DFT results

[hybrid DFT (HSE06)] MgAs3P (space group Pc): median energy of the optical transitions = 4.796 eV, energy of mixing from MgP4 and MgAs4 in the P21/c structure = 22.21 meV/atom
[HSE12s] RaNa2SiS4 (space group I-42m): median energy of the optical transitions = 7.754 eV
[SCAN] Li₃VS₃Se (space group R3m, no. 160): median energy of the optical transitions = 4.996 eV
[hybrid DFT (HSE06)] Cs₂LiSb (space group Cmcm, no. 63): median energy of the optical transitions = 3.300 eV
[DFT (r2SCAN)] MgGeP₂ (space group Fdd2, no. 43): median energy of the optical transitions = 4.707 eV
[hybrid DFT (HSE06)] Zn2CdS2Se (space group Cmc21): median energy of the optical transitions = 7.119 eV
[optB88-vdW] 2H-SiC: median energy of the optical transitions = 7.395 eV
[TPSSh] BiInO3 (space group Pna21): median energy of the optical transitions = 6.913 eV
[DFT (r2SCAN)] ScBiO₃ (space group P-1, no. 2), neutral V_O defect (next to 1 Bi and 1 Sc), 30-atom supercell: median energy of the optical transitions = 5.890 eV
[hybrid DFT (HSE06)] Cs₂CuAuCl₆ (space group I4/mmm, no. 139): median energy of the optical transitions = 5.434 eV
[evGW0@PBEsol] Sb₂OS₂ (space group Cmc2₁, no. 36): median energy of the optical transitions = 4.278 eV
[DFT (r2SCAN)] Mg2Ga4SnGeN8 (space group Amm2): median energy of the optical transitions = 7.311 eV, energy of mixing from MgGa2SnN4 and MgGa2GeN4 in the Pmm2 structure = 5.219 meV/atom
[hybrid DFT (HSE06)] BeAg₂SiTe₄ (space group I-4, no. 82): median energy of the optical transitions = 4.997 eV
[DFT (r2SCAN)] α-WO₃ (space group P4/nmm, no. 129): median energy of the optical transitions = 5.073 eV
[mBJ] AlGeS3 (space group P-31m): median energy of the optical transitions = 6.845 eV
[mBJ] ramsdellite TiO₂ (space group Pnma, no. 62): median energy of the optical transitions = 6.610 eV
[r2SCANh] ScInCrWO8 (space group P3m1): median energy of the optical transitions = 7.676 eV
[DFT (r2SCAN)] Rb₂CdZnF₆ (space group Fm-3m, no. 225): median energy of the optical transitions = 15.26 eV
[HSE12] VS2H (space group R3m): median energy of the optical transitions = 4.760 eV
[hybrid DFT (HSE06)] Ag3TeS3F (space group R3m): median energy of the optical transitions = 6.590 eV
[B1WC] FeRu₃Al₁₂ (space group Amm2, no. 38): median energy of the optical transitions = 3.749 eV
[hybrid DFT (HSE06)] AgZnInS₃ (space group P1, no. 1): median energy of the optical transitions = 6.801 eV
[hybrid DFT (HSE06)] SiGe3O8 (space group P-4): median energy of the optical transitions = 13.62 eV, energy of mixing from SiO2 and GeO2 in the I-42d structure = 7.960 meV/atom
[DFT (r2SCAN)] Lu₄Zr₃TiO₁₄ (space group R-3m, no. 166): median energy of the optical transitions = 8.639 eV
[hybrid DFT (HSE06)] ZnHg₃V₄O₁₄ (space group C2, no. 5): median energy of the optical transitions = 7.070 eV
[HSE06+D3(BJ)] HfZrTi₂S₈ (space group P2/m, no. 10): median energy of the optical transitions = 4.035 eV
[MS-PBEl] Na3TeF (space group Pm-3m), S substituting for Te, 1 in 8: median energy of the optical transitions = 6.134 eV
[HSE06+BSE] Sr2SnPbH12 (space group R-3): median energy of the optical transitions = 4.950 eV
[r2SCAN+rVV10] Cd₂Zn₂Hg₂S₃Se₃ (space group Cm, no. 8): median energy of the optical transitions = 5.147 eV
[DSH] Na₂AlBS₄ (space group C2, no. 5): median energy of the optical transitions = 8.444 eV
[DFT (r2SCAN)] InGaAlAsSb₂ (space group P1, no. 1): median energy of the optical transitions = 3.610 eV, energy of mixing from Ga2AlAsSb2 and In2AlAsSb2 in the Cm structure = -5.299 meV/atom
[M06-HF] CuGaTeS (space group Cc): median energy of the optical transitions = 11.30 eV